Computed values

Crystal & Space group & Case & Method & Remark & Result \\
\hline
VMoC & P3m1 & neutral Mo vacancy, 27-atom cell & HSE12s & - & DOS near E$_{F}$ (about ±0.4 eV) 0.387 states/eV per atom \\
ScMg$_{4}$Ca$_{3}$ & No. 123 & - & r2SCAN & - & DOS near E$_{F}$ (about ±0.4 eV) 0.825 states/eV per atom \\
ordered W$_{1.5}$Mo$_{1.5}$CrN$_{4}$ & No. 156 & N-site C (C$_\text{N}$) (site 8 of 8), 4.17% C-doped & TASK & - & DOS near E$_{F}$ (about ±0.4 eV) 0.441 states/eV per atom \\
Al$_{2}$CuRh$_{3}$ & No. 123 & - & HSE12s & - & DOS near E$_{F}$ (about ±0.4 eV) 0.320 states/eV per atom \\
molybdenum mononitride (MoN) & No. 156 & Mo-site Zr (Zr$_\text{Mo}$), substituted fraction x = 1/18 & r2SCAN & - & DOS near E$_{F}$ (about ±0.4 eV) 0.530 states/eV per atom \\
Zr4GaSi & I422 & Li substituting for Ga, 1 in 4 & r2SCAN & - & DOS near E$_{F}$ (about ±0.4 eV) 0.818 states/eV per atom \\
Ga$_{6}$Zr$_{10}$N & No. 162 & neutral antisite N on the Ga sublattice (N$_\text{Ga}$), calculated in a cell of 34 atoms & r2SCAN & - & DOS near E$_{F}$ (about ±0.4 eV) 0.715 states/eV per atom \\
Sn$_{2}$Si$_{4}$CGe$_{5}$ & No. 146 & - & PBEsol & - & DOS near E$_{F}$ (about ±0.4 eV) 0.170 states/eV per atom \\
NaCl-type gallium(II) telluride & - & Ga-site In (In$_\text{Ga}$), substituted fraction x = 1/27 & PBEsol & doubtful & DOS near E$_{F}$ (about ±0.4 eV) 0.452 states/eV per atom \\
Al$_{3}$Co$_{4}$Ti$_{2}$ & No. 164 & Al-site Si (Si$_\text{Al}$) (14-fold site), substituted fraction x = 1/12 & HSE06 & - & DOS near E$_{F}$ (about ±0.4 eV) 0.210 states/eV per atom; spin polarisation in the vicinity of the Fermi level 75.47 %; total spin magnetic moment of the cell 21 μB; largest on-site spin moment 1.719 μB \\
Au6Sn2BiSb3 & Amm2 & - & PBEsol & - & DOS near E$_{F}$ (about ±0.4 eV) 0.424 states/eV per atom; Voigt–Reuss–Hill shear modulus 20.17 GPa; modulus of elasticity (Hill average) 56.29 GPa; highest zone-center phonon frequency of the computed cell 142.4 1/cm; Au$_{3}$SnSb$_{2}$–Au$_{3}$SnBi$_{2}$ mixing energy (I4/mmm endmembers as reference) 3.318 meV atom⁻¹; polycrystalline Poisson's ratio ν (Hill average) 0.395 \\
TaW3S3Se5 & Cm & neutral Ta interstitial, 24-atom cell & BEEF-vdW & doubtful: the cells may differ in a second way, such as a distortion that only some of them made, so their differences needn't come from the stated change & DOS near E$_{F}$ (about ±0.4 eV) 0.279 states/eV per atom \\